Calculated properties

- güggenite (Cu2MgO3): hybrid DFT (HSE06) κ-weighted median phonon MFP (HSE06, BTE, 300 K) 95.2 nm, fractional four-phonon scattering rate Γ4/Γ_tot of heat-carrying phonons at 300 K from the HSE06 Boltzmann transport equation (BTE) 6.0 %
- Cs4FeRuO6 (space group P2/c): hybrid DFT (HSE06) κ-weighted median phonon MFP (HSE06, BTE, 300 K) 1.0 nm, fractional four-phonon scattering rate Γ4/Γ_tot of heat-carrying phonons at 300 K from the HSE06 Boltzmann transport equation (BTE) 30.1 %
- As2BaCo2O8 (space group R-3): hybrid DFT (HSE06) κ-weighted median phonon MFP (HSE06, BTE, 300 K) 5.4 nm, fractional four-phonon scattering rate Γ4/Γ_tot of heat-carrying phonons at 300 K from the HSE06 Boltzmann transport equation (BTE) 15.0 %
- Al4As7Ga2LiSn (space group P3m1): hybrid DFT (HSE06) κ-weighted median phonon MFP (HSE06, BTE, 300 K) 37.7 nm, mean phonon thermal conductivity κph at 300 K for isotopically pure material (Boltzmann transport, HSE06) 7.82 W/(m K), fractional four-phonon scattering rate Γ4/Γ_tot of heat-carrying phonons at 300 K from the HSE06 Boltzmann transport equation (BTE) 19.1 %, lattice thermal conductivity along the most conductive direction at 300 K from the Boltzmann transport equation with HSE06 11.30 W/(m K)
- Cu2O11Ta4 (space group C2221): hybrid DFT (HSE06) κ-weighted median phonon MFP (HSE06, BTE, 300 K) 15.0 nm, mean phonon thermal conductivity κph at 300 K for isotopically pure material (Boltzmann transport, HSE06) 2.56 W/(m K), fractional four-phonon scattering rate Γ4/Γ_tot of heat-carrying phonons at 300 K from the HSE06 Boltzmann transport equation (BTE) 9.8 %
- CrF6Ga (space group Imma): hybrid DFT (HSE06) κ-weighted median phonon MFP (HSE06, BTE, 300 K) 53.2 nm, fractional four-phonon scattering rate Γ4/Γ_tot of heat-carrying phonons at 300 K from the HSE06 Boltzmann transport equation (BTE) 7.1 %
- IrO6Sr3 (space group P21/c): hybrid DFT (HSE06) κ-weighted median phonon MFP (HSE06, BTE, 300 K) 16.8 nm, fractional four-phonon scattering rate Γ4/Γ_tot of heat-carrying phonons at 300 K from the HSE06 Boltzmann transport equation (BTE) 15.0 %
- Al4InN5 (space group Pna21): hybrid DFT (HSE06) κ-weighted median phonon MFP (HSE06, BTE, 300 K) 576.1 nm, mean phonon thermal conductivity κph at 300 K for isotopically pure material (Boltzmann transport, HSE06) 64.86 W/(m K), fractional four-phonon scattering rate Γ4/Γ_tot of heat-carrying phonons at 300 K from the HSE06 Boltzmann transport equation (BTE) 2.0 %
- Cu2O4Y (space group C2/c): hybrid DFT (HSE06) κ-weighted median phonon MFP (HSE06, BTE, 300 K) 72.0 nm, fractional four-phonon scattering rate Γ4/Γ_tot of heat-carrying phonons at 300 K from the HSE06 Boltzmann transport equation (BTE) 2.6 %
- CaO4Ti2 (space group Cmcm): hybrid DFT (HSE06) κ-weighted median phonon MFP (HSE06, BTE, 300 K) 36.1 nm, fractional four-phonon scattering rate Γ4/Γ_tot of heat-carrying phonons at 300 K from the HSE06 Boltzmann transport equation (BTE) 7.3 %